Calculated properties

compound; symmetry; functional; result
AuCa2Sn; P4/mmm; DFT (r2SCAN); "colour CIELAB (L*) 82; colour CIELAB (a*) 2; colour CIELAB (b*) 11; colour CIELAB (C*) 12"
Sc3HfZr2N6; C2/m; DFT (r2SCAN); "unscreened plasma energy of free electrons 6.35 eV; least unscreened plasma energy over polarisations 6.25 eV; lowest plasmon 2.43 eV; width of clear window above plasmon 0.40 eV; plasmonic quality −ε1/ε2 at 633 nm 4.6; sunlight absorbed by an opaque piece 29 %"